First-principles data

[r2SCAN+U+rVV10] LiTiCl3 (lithium titanium chloride) (No. 161): ρ_calc = 2.64 g/cm^3, decomposition energy ΔEd (compound minus competing phases) = 25 meV atom⁻¹
[r2SCAN+rVV10] RbMo3O9 (rubidium molybdenum oxide) (No. 12): G = 36 GPa, E = 87 GPa
[DFT-r2SCAN] K2Au4S3 (potassium gold sulfide) (No. 59): average volume per atom = 24.2 Å³ per atom
[DFT-HSE06] rock salt magnesium monosulfide: calculated smallest direct gap = 4.89 eV
[DFT-PBE] ScSi (scandium monosilicide) (No. 221): calculated energy gap = 0.00 eV; vs observed: ScSi (Cmcm): band gap 0 eV (metallic, no gap)
[DFT-PBE] Ba2Lu2O4Te (No. 2): magnetic moment per atom = 0.00 μB per atom
[RPBE against the same mixture] PdSnF8 (palladium tin fluoride) (No. 44), compare: mixture: energy above the competing-phase mixture (RPBE) = 42 meV atom⁻¹
[r2SCAN+U] rutile CrO2 (P42/mnm): G = 118 GPa, E = 306 GPa
[DFT-PBE] ZrNiSb (Pnma): ΔEf = -0.64 eV/atom
[an optimally tuned hybrid with spin-orbit coupling] ZnBeSe2 (I-42d): calculated energy gap = 4.04 eV
[r2SCAN+U] MnNb2O6 (P42/mnm): ρ_calc = 5.27 g/cm^3; vs observed: MnNb2O6 (columbite, Pbcn): density 5.316 g/cm³ (X-ray density)
[DFT-HSE06] Cs2LuAlO4 (cesium lutetium aluminum oxide) (No. 82): calculated energy gap = 5.00 eV
[DFT-PBE] LiTaN2 (R-3m): average volume per atom = 10.6 Å³ per atom
[r2SCAN+rVV10] RbPbCl3 (rubidium lead trichloride) (No. 148): ρ_calc = 3.75 g/cm^3, E_coh = 3.33 eV/atom
[r2SCAN+rVV10] Ba2RuPo6 (No. 225): magnetic moment per atom = 0.00 μB per atom
[r2SCAN+rVV10] Tl3SbTeSe2 (No. 8): ΔEf = -0.35 eV/atom